Simulation summary

* WRh₂Co [Ama2, no. 40]: DFT (PBEsol) bulk modulus B0 303 GPa
* ordered In₀.₂₅Ga₀.₇₅N [P3m1, no. 156], substitutional Sn impurity at the Ga site (site 3 of 6), 1/18 substitution: PET-OMAD-S (machine-learned potential) ΔE_sub 1.40 eV
* La₈Zn [I4/mmm, no. 139], (110) slab, 22.6 Å thick layer: vdW-DF (remark: doubtful: it includes the strain energy of another functional's geometry) E_surf 1.03 J/m^2
* Mg2Zn2SiGeO8 [Cm]: DFT (r2SCAN) average electron effective mass 0.35 m₀